First-principles data

crystal  space group  functional  remark  energy of mixing from HfSi2 and ZrSi2 in the Cmcm structure [meV/atom]
triclinic ordered Hf0.5Zr0.5Si2  P-1, no. 2  WC  doubtful: it includes the strain energy of another functional's geometry  -0.858